formula; space group; case; functional; calculated band gap [eV]; experiment
aluminum oxide; Cmc2_1; -; DD-r2SCANH; 8.4; Al2O3 (α, R-3c): band gap = 8.7 eV (single crystal)
MoN2Ta; Cmc2_1; at the lattice parameters of TaNbN2; HSE; 0.0; -
Al6CuIrTi; P4mm; -; HSE; 0.0; -
HgOSbSe; C2; -; r2SCAN0; 2.2; -
LuNaPo2; R-3m; -; vdW-DF-C09; 0.9; -
ScInS3; P21/m; -; DD-r2SCANH; 3.1; -
corundum-type gallium(III) oxide; -; -; HSE; 4.6; band gap = 5.1 eV (α, corundum)
AsCdGaS; R3m; +1% isotropic strain within the (0001) plane; evGW0@PBEsol; 1.4; -